Computed values

## monoclinic Sn₂Ga₂O₇ (C2/c, #15), (100) surface plane
DFT (r2SCAN) results
γ_surf: 1.1 J m-2

## Fe6Ga2B (P-62m)
DFT (r2SCAN) results
formation energy per atom: -0.1 eV per atom

## Mg2In2S5 (P-3m1)
DFT (r2SCAN) results
magnetization M: 0.0 μB/atom

## tetragonal TaZrN (P4/nmm, #129)
DFT (r2SCAN) results
bulk modulus B: 233 GPa

## rhombohedral BiSbTe₃ (R3m, #160)
r2SCAN+rVV10 results
remark: without spin-orbit coupling
calculated energy gap: 0.6 eV

## cubic Bi₄Ba₃O₁₂ (Im3̄m, #229), (211) surface plane
DFT (r2SCAN) results
electron work function: 4.7 eV

## monoclinic Ti₂Sc₂O₇ (C2/m, #12)
a fit to the RPA's screening (on r2SCAN's bands) results
inverse screening radius: 1.37 Å⁻¹

## orthorhombic FeCuLiO₄ (Imma, #74)
DFT (r2SCAN) results
formation energy per atom: -1.3 eV per atom

## monoclinic Ca₅Ge₂N₆ (C2/c, #15), (112) surface plane
r2SCAN+rVV10 results
γ_surf: 1.3 J m-2

## trigonal Pd₂Sb₃Se (P3̄m1, #164)
r2SCAN+rVV10 results
modulus of elasticity in shear: 29 GPa
elastic modulus: 76 GPa

## rhombohedral InZnSbSe (R3m, #160)
r2SCAN+rVV10 results
volume per atom: 29 Å^3/atom

## rhombohedral GaTlF₆ (R3̄, #148)
r2SCAN+rVV10, averaged at 300 K results
direction-averaged hole mass: 4.07 m₀

## tetragonal Ti₂ZrHfAs₂ (I4mm, #107), (112) surface plane
DFT (r2SCAN) results
γ_surf: 1.7 J m-2

## tetragonal Pt₆MnHf (P4/mmm, #123)
DFT (r2SCAN) results
modulus of elasticity in shear: 97 GPa
elastic modulus: 256 GPa

## half-Heusler SnPdTi (F4̄3m, #216)
DFT (r2SCAN) results
electronic part of the relative permittivity at the r²SCAN level: 21.50

## hexagonal Ta₃CrSe₆ (P6₃22, #182), (0001) surface plane
RPBE results
remark: on (0001), next to Cr
activation barrier Ea for dissociating gaseous NH₃ on the surface, calculated with the RPBE functional: 0.76 eV
dissociation barrier of adsorbed NH₃ (RPBE): 1.75 eV
NH₃ dissociation TS energy (RPBE): 0.759 eV
RPBE dissociative adsorption energy of NH₃ (adjacent fragments): -0.29 eV

## tetragonal CdLi₂SiSe₄ (I4̄2m, #121), (001) surface plane
r2SCAN+rVV10 results
electron affinity (semilocal DFT): 2.52 eV
E_vac − E_VBM (semilocal DFT): 4.83 eV

## rhombohedral Nb₆Sr₇O₂₁ (R3̄, #148)
r2SCAN+rVV10 results
calculated energy gap: 0.0 eV

## rhombohedral CdNa₄P₂ (R3̄m, #166)
hybrid DFT (HSE06) results
calculated minimum vertical gap between the valence and conduction bands: 1.58 eV
calculated Eg (with SOC): 1.41 eV

## InGaS3 (P61), (10-10) surface
HSE06, as a correction to r2SCAN+rVV10 results
remark: about 0.3 eV more on a face of like energy
HSE06 depth of the valence band maximum below the vacuum level: 6.71 eV
HSE06 electron affinity: 3.50 eV

## tetragonal Er₄SiSe₃ (I4/mmm, #139)
r2SCAN+rVV10 results
remark: 88% if the elements aren't told apart
area fraction of the dominant facet family in the Wulff shape: 58 %

## rhombohedral IrSc₆O₁₂ (R3̄, #148)
r2SCAN+rVV10 results
magnetization M: 0.0 μB/atom

## monoclinic MoVTi₃ (P2₁/m, #11), (100) surface plane
DFT (r2SCAN) results
electron work function: 3.5 eV

## ZrTa2C2 (Immm), (010) surface
DFT (r2SCAN) results
remark: on (010), next to Ta
r2SCAN E_act for H₂_ads dissociation: 0.12 eV
DFT-r2SCAN energy of side-by-side H₂ dissociation products: -2.35 eV
DFT-r2SCAN transition-state energy for bond cleavage in H₂: -0.10 eV

## tetragonal Ca₅Ge₃ (I4/mcm, #140), H in an interstitial position
DFT (r2SCAN) results
remark: in a cell of 16 atoms
Eb of one added H atom: 0.80 eV
volume occupied by a single inserted H atom: -5.2 Å³

## CaAg2S2 (P-3m1), neutral S vacancy
DFT (r2SCAN) results
total magnetic moment change ΔM upon vacancy formation: 0.00 μ_B

## cubic Sn₄Pd₈DyLi₃ (Pm3̄m, #221), (110) surface plane
DFT (r2SCAN) results
γ_surf: 0.9 J m-2

## MgCd2S3 (Cmc21)
DFT (r2SCAN) results
calculated energy gap: 2.4 eV

## cubic WTi (Fd3̄m, #227), (310) surface plane
DFT (r2SCAN) results
electron work function: 3.7 eV

## V₂Ho₂O₇ pyrochlore
hybrid DFT (HSE06) results
remark: 4f levels left out
calculated energy gap: 2.0 eV

## WSeS (P-3m1), interstitial Co
the study of a defect in HSE06 (with r2SCAN+rVV10's lattice and size correction) results
EC − ED (HSE06): 0.19 eV
min(ET − EV, EC − ET) for the deepest defect level in HSE06: 0.19 eV

## Ce3S4 (I-43d), (211) surface
DFT (r2SCAN) results
γ_surf: 0.7 J m-2